Computed values

rhombohedral RbLi2AsBr6 (R-3), in the unit cell of RbLi2SbBr6 | SCAN+rVV10 | calculated energy band gap 3.38 eV
tetragonal Au4SnSb (P4/mmm) | HSE06 | calculated energy band gap 0.00 eV
rhombohedral Sb2Se3 (R-3c) | HSE06 | calculated energy band gap 1.15 eV [lab value: Sb2Se3 (Pnma): band gap 1.15 eV]
orthorhombic CrAl (Cmcm) | PBEsol+DMFT | calculated energy band gap 0.00 eV